Relaxed structures from a DFT study of interstitial W at the Frank partial of vacancy type in Si (Fd-3m)

They can include metastable forms and reference structures, such as a clean host or a free molecule. Learned potentials proposed many of the starting structures, and made any amorphous part.

The defect in the dipole's cell (Si616W, charge +1, net moment 1 μB), relaxed in r2SCAN:
617
Lattice="21.269 -20.057 -2.2998 19.0102 20.057 1.6686 0 0 15.3992" pbc="T T T"
Si 34.021 -6.058 -0.574
Si 34.021 -3.655 -0.584
Si 36.255 -2.787 -0.604
Si 31.859 -7.095 -0.546
Si 29.487 -3.723 -0.538
Si 22.977 -13.414 -0.358
Si 22.999 -11.071 -0.367
Si 29.709 -10.628 -0.449
Si 25.223 -10.237 -0.4
Si 25.225 -7.901 -0.403
Si 20.756 -7.283 -0.367
Si 27.405 -6.993 -0.443
Si 20.759 -4.974 -0.37
Si 27.345 -4.681 -0.445
Si 16.356 -4.161 -0.356
Si 22.964 -4.2 -0.386
Si 22.928 -1.907 -0.366
Si 18.639 -1.134 -0.403
Si 25.087 -1.119 -0.376
Si 18.417 -17.276 -0.313
Si 20.693 -16.532 -0.333
Si 20.723 -14.186 -0.331
Si 16.208 -13.278 -0.283
Si 16.215 -10.921 -0.286
Si 18.496 -10.319 -0.326
Si 18.515 -8.002 -0.341
Si 14.027 -6.863 -0.294
Si 14.047 -4.532 -0.336
Si 11.763 -9.683 -0.182
Si 11.734 -7.3 -0.158
Si 24.945 1.138 -0.249
Si 7.353 -6.037 -0.079
Si 7.387 -3.624 -0.039
Si 9.659 -2.879 -0.047
Si 0.55 0.39 0.035
Si 2.802 -0.38 0.051
Si 7.309 0.435 0.133
Si 9.549 -0.351 0.242
Si 28.996 0.362 0.164
Si 32.881 -2.861 1.334
Si 13.206 -1.364 1.258
Si 32.972 -0.401 1.28
Si 39.679 -0.379 1.323
Si 37.429 0.396 1.317
Si 30.731 -6.412 1.407
Si 30.755 -3.999 1.411
Si 15.487 -1.137 1.409
Si 32.936 3.753 1.421
Si 32.948 6.152 1.433
Si 26.362 -13.281 1.539
Si 26.387 -10.91 1.525
Si 28.575 -9.928 1.49
Si 28.603 -7.548 1.485
Si 24.112 -7.175 1.535
Si 24.113 -4.848 1.544
Si 26.306 -3.943 1.53
Si 19.687 -1.911 1.514
Si 21.847 -1.148 1.543
Si 30.865 0.618 1.512
Si 15.457 1.126 1.507
Si 30.681 3.083 1.546
Si 28.556 7.405 1.519
Si 28.521 9.785 1.534
Si 21.844 -17.291 1.591
Si 24.107 -16.5 1.577
Si 17.315 -14.114 1.635
Si 24.13 -14.14 1.566
Si 19.59 -13.424 1.602
Si 19.617 -11.085 1.596
Si 21.869 -10.33 1.565
Si 15.118 -10.07 1.648
Si 21.888 -7.999 1.56
Si 15.118 -7.728 1.626
Si 17.41 -7.228 1.586
Si 17.437 -4.931 1.568
Si 19.66 -4.217 1.555
Si 12.973 -3.645 1.587
Si 26.102 -1.645 1.649
Si 21.798 1.154 1.606
Si 17.566 1.949 1.57
Si 23.96 4.197 1.615
Si 26.251 4.61 1.605
Si 19.567 5.009 1.64
Si 26.269 6.943 1.594
Si 21.785 8.049 1.635
Si 21.795 10.368 1.642
Si 24.072 11.005 1.61
Si 24.086 13.363 1.625
Si 12.842 -10.61 1.726
Si 23.959 1.918 1.674
Si 17.369 4.226 1.658
Si 12.78 4.405 1.729
Si 12.804 6.781 1.748
Si 19.549 7.316 1.659
Si 14.99 7.799 1.705
Si 15.018 10.16 1.715
Si 17.243 11.042 1.682
Si 17.268 13.395 1.689
Si 19.522 14.19 1.665
Si 19.546 16.54 1.678
Si 21.821 17.296 1.666
Si 8.411 -6.972 1.831
Si 10.659 -6.349 1.791
Si 10.666 -3.934 1.836
Si 10.563 10.561 1.769
Si 3.963 -3.54 1.915
Si 6.237 -2.796 1.902
Si 3.984 2.795 1.95
Si 10.697 3.131 1.927
Si 6.224 3.647 1.936
Si 6.234 6.037 1.909
Si 8.416 7.028 1.874
Si 6.186 -0.386 2.034
Si 3.943 0.405 1.989
Si 27.858 -0.158 2.108
Si 10.575 0.669 2.223
Si 12.628 -0.12 3.126
Si 36.26 -2.79 3.249
Si 29.838 -0.745 3.218
Si 36.312 -0.394 3.246
Si 34.088 0.414 3.227
Si 31.869 -7.111 3.329
Si 34.025 -6.058 3.276
Si 34.023 -3.655 3.263
Si 29.645 -3.209 3.314
Si 16.501 -1.895 3.347
Si 34.033 2.839 3.322
Si 36.299 3.578 3.296
Si 29.714 -10.635 3.409
Si 27.48 -6.83 3.419
Si 27.528 -4.451 3.435
Si 18.653 -1.136 3.432
Si 14.246 1.58 3.425
Si 29.627 4.075 3.445
Si 29.622 6.473 3.439
Si 31.876 7.063 3.378
Si 18.426 -17.276 3.546
Si 20.7 -16.527 3.524
Si 20.732 -14.177 3.523
Si 22.989 -13.394 3.495
Si 23.021 -11.043 3.486
Si 18.477 -10.339 3.525
Si 25.251 -10.181 3.455
Si 18.495 -8.021 3.511
Si 25.286 -7.823 3.453
Si 20.734 -7.303 3.487
Si 20.732 -4.996 3.483
Si 14.047 -4.532 3.513
Si 16.356 -4.161 3.491
Si 22.931 -4.227 3.471
Si 22.774 -1.942 3.509
Si 18.595 1.164 3.484
Si 20.744 1.935 3.518
Si 27.332 3.687 3.51
Si 22.879 4.965 3.543
Si 22.891 7.267 3.55
Si 25.173 7.805 3.518
Si 25.167 10.147 3.523
Si 27.441 10.701 3.474
Si 16.18 -13.312 3.567
Si 16.195 -10.949 3.565
Si 14.025 -6.865 3.556
Si 24.884 -1.134 3.553
Si 24.915 1.139 3.632
Si 13.984 3.86 3.626
Si 20.665 4.242 3.554
Si 16.171 4.817 3.594
Si 16.161 7.144 3.619
Si 18.384 7.998 3.589
Si 18.397 10.331 3.6
Si 13.874 10.876 3.646
Si 20.648 11.106 3.572
Si 13.897 13.256 3.646
Si 20.671 13.445 3.583
Si 16.121 14.136 3.618
Si 22.946 14.157 3.557
Si 16.134 16.501 3.62
Si 18.393 17.301 3.607
Si 11.76 -9.688 3.667
Si 11.733 -7.303 3.691
Si 27.203 1.37 3.742
Si 11.667 7.469 3.687
Si 11.703 9.857 3.689
Si 7.351 -6.034 3.769
Si 7.385 -3.622 3.809
Si 9.659 -2.878 3.802
Si 9.55 3.875 3.847
Si 9.56 6.302 3.798
Si 2.798 -0.378 3.904
Si 0.544 0.391 3.892
Si 7.363 2.867 3.864
Si 7.309 0.436 3.983
Si 9.549 -0.351 4.091
Si 13.218 -1.364 5.106
Si 32.974 -0.428 5.136
Si 30.746 0.35 5.146
Si 30.755 -3.948 5.237
Si 32.908 -2.874 5.202
Si 39.678 -0.38 5.187
Si 37.428 0.395 5.188
Si 28.575 -9.913 5.335
Si 28.614 -7.526 5.332
Si 30.726 -6.372 5.251
Si 15.502 -1.138 5.257
Si 15.464 1.126 5.347
Si 30.611 2.924 5.3
Si 32.878 3.669 5.26
Si 32.915 6.092 5.284
Si 21.849 -17.29 5.444
Si 24.11 -16.497 5.428
Si 24.133 -14.136 5.416
Si 26.364 -13.274 5.388
Si 19.616 -11.086 5.445
Si 26.392 -10.901 5.374
Si 21.871 -10.323 5.414
Si 21.894 -7.991 5.406
Si 17.398 -7.238 5.437
Si 24.121 -7.151 5.379
Si 17.424 -4.941 5.419
Si 24.127 -4.822 5.385
Si 19.643 -4.227 5.408
Si 26.317 -3.875 5.363
Si 12.974 -3.644 5.436
Si 19.632 -1.921 5.384
Si 21.774 -1.151 5.431
Si 17.574 1.947 5.405
Si 26.248 4.594 5.425
Si 26.261 6.93 5.428
Si 28.547 7.401 5.372
Si 28.517 9.782 5.387
Si 17.306 -14.123 5.484
Si 19.585 -13.425 5.451
Si 15.106 -10.083 5.496
Si 15.107 -7.739 5.476
Si 26.096 -1.577 5.483
Si 21.729 1.151 5.462
Si 23.875 1.913 5.526
Si 17.369 4.223 5.504
Si 23.951 4.191 5.467
Si 19.566 5.006 5.484
Si 19.549 7.314 5.504
Si 21.784 8.045 5.479
Si 21.794 10.366 5.488
Si 17.243 11.043 5.531
Si 24.07 11.006 5.452
Si 17.267 13.396 5.538
Si 24.084 13.363 5.471
Si 19.522 14.191 5.515
Si 19.545 16.541 5.528
Si 21.819 17.298 5.515
Si 12.831 -10.626 5.573
Si 10.659 -6.348 5.639
Si 12.782 4.404 5.577
Si 12.806 6.779 5.597
Si 14.991 7.799 5.554
Si 15.019 10.16 5.564
Si 10.569 10.55 5.631
Si 8.409 -6.967 5.679
Si 10.666 -3.933 5.684
Si 27.719 0.129 5.748
Si 8.418 7.024 5.728
Si 3.962 -3.54 5.764
Si 6.237 -2.796 5.752
Si 3.943 0.404 5.84
Si 3.984 2.794 5.801
Si 10.699 3.129 5.776
Si 6.224 3.646 5.787
Si 6.235 6.035 5.762
Si 6.186 -0.387 5.883
Si 10.579 0.667 6.071
Si 29.653 -0.686 6.948
Si 12.634 -0.119 6.973
Si 34.028 -6.06 7.13
Si 34.037 -3.661 7.126
Si 29.578 -3.172 7.124
Si 36.264 -2.791 7.107
Si 36.275 -0.396 7.109
Si 34.027 0.402 7.102
Si 36.279 3.569 7.144
Si 31.868 -7.102 7.163
Si 16.489 -1.897 7.212
Si 34.004 2.822 7.173
Si 29.608 3.998 7.242
Si 31.861 7.042 7.22
Si 22.988 -13.393 7.343
Si 23.02 -11.042 7.333
Si 29.715 -10.629 7.251
Si 25.249 -10.177 7.301
Si 25.283 -7.818 7.296
Si 20.734 -7.303 7.333
Si 27.473 -6.824 7.259
Si 20.732 -4.996 7.33
Si 27.505 -4.446 7.268
Si 16.351 -4.164 7.343
Si 22.932 -4.224 7.315
Si 18.637 -1.136 7.311
Si 18.564 1.163 7.34
Si 14.256 1.579 7.271
Si 29.616 6.423 7.268
Si 25.164 7.81 7.35
Si 27.437 10.708 7.319
Si 18.418 -17.277 7.391
Si 20.696 -16.527 7.371
Si 20.73 -14.177 7.37
Si 16.169 -13.319 7.414
Si 16.19 -10.954 7.413
Si 18.474 -10.342 7.373
Si 18.494 -8.023 7.359
Si 14.022 -6.866 7.405
Si 14.043 -4.534 7.363
Si 22.776 -1.942 7.362
Si 24.883 -1.119 7.399
Si 20.704 1.938 7.377
Si 27.296 3.728 7.358
Si 20.655 4.245 7.405
Si 16.174 4.815 7.443
Si 22.869 4.967 7.393
Si 22.884 7.269 7.399
Si 18.386 7.996 7.437
Si 25.162 10.151 7.363
Si 18.398 10.329 7.449
Si 20.649 11.104 7.42
Si 20.671 13.444 7.432
Si 22.946 14.158 7.404
Si 11.757 -9.689 7.512
Si 11.73 -7.303 7.539
Si 24.827 1.15 7.484
Si 27.095 1.433 7.544
Si 13.988 3.858 7.474
Si 16.163 7.142 7.467
Si 11.672 7.461 7.539
Si 11.711 9.846 7.544
Si 13.878 10.876 7.497
Si 13.9 13.257 7.498
Si 16.123 14.135 7.471
Si 16.136 16.499 7.474
Si 18.394 17.3 7.46
Si 7.351 -6.035 7.62
Si 9.563 6.296 7.649
Si 7.386 -3.623 7.66
Si 9.66 -2.878 7.651
Si 0.551 0.391 7.747
Si 7.364 2.865 7.713
Si 9.552 3.871 7.696
Si 2.802 -0.381 7.758
Si 7.311 0.434 7.832
Si 9.551 -0.351 7.939
Si 30.724 -3.943 9.04
Si 32.877 -2.879 9.041
Si 13.209 -1.362 8.959
Si 32.835 -0.435 8.987
Si 39.674 -0.381 9.035
Si 30.535 0.343 9.011
Si 37.42 0.394 9.032
Si 30.717 -6.368 9.075
Si 15.489 -1.137 9.115
Si 32.845 3.658 9.106
Si 32.901 6.084 9.131
Si 26.364 -13.275 9.235
Si 26.391 -10.901 9.219
Si 28.574 -9.913 9.177
Si 28.608 -7.528 9.169
Si 24.121 -7.146 9.224
Si 24.126 -4.814 9.232
Si 26.314 -3.864 9.204
Si 19.662 -1.918 9.248
Si 15.458 1.127 9.205
Si 30.561 2.923 9.153
Si 28.54 7.402 9.195
Si 28.514 9.782 9.224
Si 21.848 -17.29 9.29
Si 24.109 -16.497 9.275
Si 17.304 -14.12 9.33
Si 24.133 -14.136 9.264
Si 19.584 -13.424 9.298
Si 19.616 -11.085 9.292
Si 21.871 -10.321 9.261
Si 15.109 -10.077 9.344
Si 21.895 -7.988 9.253
Si 15.111 -7.734 9.325
Si 17.402 -7.234 9.286
Si 17.427 -4.937 9.269
Si 19.647 -4.224 9.258
Si 12.973 -3.644 9.287
Si 26.115 -1.554 9.317
Si 21.813 -1.149 9.304
Si 21.696 1.152 9.314
Si 17.566 1.949 9.269
Si 23.938 4.198 9.319
Si 26.223 4.645 9.265
Si 19.566 5.009 9.34
Si 26.246 6.968 9.267
Si 21.783 8.047 9.331
Si 21.794 10.367 9.338
Si 24.069 11.01 9.295
Si 24.083 13.366 9.318
Si 12.833 -10.615 9.42
Si 23.831 1.919 9.39
Si 17.369 4.226 9.358
Si 12.785 4.397 9.427
Si 12.811 6.771 9.446
Si 19.547 7.316 9.356
Si 14.994 7.797 9.403
Si 15.022 10.159 9.414
Si 17.246 11.04 9.382
Si 17.27 13.394 9.39
Si 19.524 14.189 9.365
Si 19.544 16.539 9.381
Si 21.819 17.295 9.368
Si 8.412 -6.972 9.528
Si 10.659 -6.347 9.488
Si 10.666 -3.933 9.534
Si 27.627 0.265 9.523
Si 10.57 10.556 9.472
Si 3.965 -3.544 9.615
Si 6.238 -2.798 9.602
Si 10.7 3.126 9.626
Si 6.227 3.647 9.636
Si 6.237 6.037 9.609
Si 8.419 7.027 9.574
Si 6.19 -0.389 9.733
Si 3.949 0.404 9.69
Si 3.987 2.795 9.651
Si 10.576 0.667 9.922
Si 12.628 -0.118 10.827
Si 29.535 -3.22 10.929
Si 29.371 -0.762 10.873
Si 36.256 -0.398 10.941
Si 34 0.404 10.909
Si 31.866 -7.118 10.982
Si 34.02 -6.063 10.977
Si 34.006 -3.66 10.97
Si 36.245 -2.794 10.955
Si 33.995 2.829 11.012
Si 36.274 3.571 10.988
Si 29.714 -10.64 11.09
Si 25.244 -10.188 11.148
Si 25.274 -7.833 11.141
Si 27.457 -6.851 11.099
Si 27.479 -4.484 11.11
Si 16.493 -1.895 11.061
Si 14.251 1.579 11.129
Si 29.571 4.07 11.06
Si 29.603 6.467 11.104
Si 31.858 7.056 11.064
Si 18.417 -17.274 11.235
Si 20.695 -16.527 11.217
Si 20.729 -14.178 11.217
Si 22.986 -13.396 11.191
Si 23.016 -11.046 11.181
Si 18.482 -10.332 11.222
Si 18.502 -8.014 11.208
Si 20.741 -7.296 11.182
Si 20.738 -4.989 11.179
Si 14.047 -4.53 11.213
Si 16.355 -4.161 11.194
Si 22.938 -4.218 11.166
Si 22.859 -1.932 11.23
Si 18.642 -1.134 11.16
Si 18.567 1.166 11.201
Si 20.707 1.942 11.243
Si 27.26 3.792 11.185
Si 25.16 7.838 11.195
Si 25.16 10.17 11.211
Si 27.441 10.702 11.168
Si 16.185 -13.299 11.262
Si 16.199 -10.938 11.262
Si 14.026 -6.862 11.255
Si 24.992 -1.123 11.291
Si 24.813 1.149 11.32
Si 13.986 3.859 11.328
Si 20.66 4.249 11.261
Si 16.172 4.816 11.295
Si 22.876 4.972 11.254
Si 16.163 7.143 11.32
Si 22.885 7.275 11.252
Si 18.387 7.996 11.29
Si 18.399 10.329 11.301
Si 13.879 10.873 11.347
Si 20.65 11.104 11.272
Si 13.901 13.254 11.349
Si 20.673 13.443 11.283
Si 16.124 14.133 11.321
Si 22.949 14.152 11.257
Si 16.134 16.497 11.329
Si 18.393 17.299 11.313
Si 11.763 -9.679 11.362
Si 11.733 -7.296 11.389
Si 27.057 1.504 11.392
Si 11.674 7.458 11.383
Si 11.712 9.841 11.383
Si 7.353 -6.038 11.47
Si 7.387 -3.625 11.51
Si 9.66 -2.879 11.502
Si 9.553 3.87 11.544
Si 9.564 6.295 11.494
Si 2.805 -0.381 11.603
Si 0.554 0.391 11.59
Si 7.365 2.864 11.562
Si 7.311 0.434 11.682
Si 9.55 -0.352 11.791
Si 30.758 0.538 12.665
Si 30.7 -4.01 12.845
Si 13.206 -1.363 12.809
Si 32.906 -0.437 12.842
Si 30.724 -6.42 12.905
Si 32.843 -2.898 12.901
Si 39.674 -0.38 12.872
Si 37.42 0.397 12.862
Si 32.875 3.711 12.947
Si 28.575 -9.935 13.019
Si 28.596 -7.559 13.009
Si 26.325 -3.823 13.043
Si 15.487 -1.137 12.963
Si 30.565 3.074 12.968
Si 32.916 6.125 12.977
Si 21.845 -17.291 13.138
Si 24.108 -16.501 13.123
Si 24.129 -14.141 13.112
Si 19.591 -13.418 13.147
Si 26.362 -13.284 13.082
Si 19.622 -11.078 13.141
Si 26.385 -10.914 13.066
Si 21.876 -10.317 13.11
Si 21.903 -7.981 13.101
Si 17.41 -7.227 13.136
Si 24.131 -7.141 13.072
Si 17.435 -4.931 13.12
Si 24.142 -4.802 13.077
Si 19.657 -4.219 13.109
Si 12.973 -3.645 13.137
Si 19.674 -1.915 13.089
Si 26.447 -1.461 13.132
Si 21.827 -1.146 13.139
W 28.45 0.308 13.096
Si 15.459 1.127 13.061
Si 17.569 1.95 13.127
Si 26.24 4.712 13.109
Si 26.244 7.02 13.117
Si 28.55 7.405 13.061
Si 28.523 9.785 13.082
Si 17.313 -14.108 13.179
Si 15.12 -10.065 13.195
Si 15.118 -7.725 13.175
Si 21.726 1.157 13.171
Si 23.868 1.922 13.25
Si 17.369 4.227 13.209
Si 23.962 4.204 13.177
Si 19.567 5.009 13.192
Si 19.55 7.316 13.209
Si 21.786 8.05 13.185
Si 21.795 10.369 13.191
Si 17.245 11.041 13.233
Si 24.073 11.003 13.158
Si 17.27 13.393 13.24
Si 24.086 13.36 13.174
Si 19.524 14.188 13.216
Si 19.549 16.538 13.23
Si 21.823 17.294 13.217
Si 12.844 -10.597 13.272
Si 10.66 -6.348 13.34
Si 12.781 4.403 13.279
Si 12.807 6.778 13.298
Si 14.992 7.798 13.255
Si 15.02 10.159 13.266
Si 10.569 10.544 13.309
Si 8.412 -6.971 13.38
Si 10.666 -3.934 13.385
Si 8.419 7.02 13.418
Si 3.965 -3.543 13.465
Si 6.239 -2.798 13.452
Si 3.948 0.403 13.538
Si 3.986 2.793 13.498
Si 10.698 3.13 13.477
Si 6.225 3.644 13.483
Si 6.236 6.033 13.455
Si 6.19 -0.388 13.583
Si 10.574 0.669 13.772
Si 28.875 -1.61 14.321
Si 27.114 1.653 14.631
Si 12.625 -0.118 14.677
Si 36.283 -0.39 14.779
Si 34.048 0.438 14.765
Si 36.285 3.582 14.835
Si 16.492 -1.895 14.905
Si 34.004 2.861 14.861
Si 31.881 7.079 14.92
Si 14.246 1.58 14.979
Si 27.325 3.887 15.028
Si 29.651 4.065 14.986
Si 29.637 6.469 14.979
Si 27.442 10.703 15.022
Si 18.584 1.166 15.053
Si 20.73 1.939 15.099
Si 20.664 4.246 15.11
Si 16.171 4.817 15.146
Si 22.877 4.975 15.097
Si 22.889 7.275 15.105
Si 25.171 7.815 15.077
Si 18.385 7.997 15.14
Si 25.166 10.153 15.079
Si 20.65 11.105 15.123
Si 20.673 13.443 15.134
Si 22.949 14.153 15.108
Si 13.984 3.86 15.178
Si 16.162 7.143 15.17
Si 11.668 7.468 15.236
Si 11.703 9.854 15.236
Si 18.398 10.329 15.151
Si 13.874 10.876 15.197
Si 13.896 13.255 15.196
Si 16.121 14.135 15.169
Si 16.134 16.499 15.171
Si 18.393 17.3 15.157
Si 9.56 6.301 15.346
Si 7.363 2.867 15.413
Si 9.55 3.875 15.396
